Within DD-RSH-CAM, interstitial H in Mg2B24C in P-4n2 is found to have a (+/0) CTL above the VBM of 2.38 eV, a (+/0) CTL below the CBM of 1.13 eV, a (0/−) CTL above the VBM of 2.76 eV and a (0/−) CTL below the CBM of 0.74 eV.
Interstitial H in AgScP2Se6 in P-31c was studied in HSE06 hybrid DFT, where its (+/−) CTL above the VBM equals 1.11 eV and its (+/−) CTL below the CBM equals 1.28 eV.